Calculations on an O atom (bonded to 2 In and 1 Ga; 3.39 Å from the defect) at interstitial H (charge -1; as H on metal; nearest metals Zn at 1.7 Å, Ga at 1.8 Å, Ga at 3.0 Å, Zn at 3.3 Å and Ga at 3.3 Å) in non-crystalline InGaZnO$_{4}$ formed by cooling at 3 kelvin per picosecond with DFT (r2SCAN) (remark: such values missed their lab check; a learned potential made the glass; usually not the lowest form at this charge; includes a lasting rearrangement of the glass) yield a ¹⁷O C_Q of 3.72 MHz and an asymmetry parameter of the nuclear quadrupole interaction of 0.65.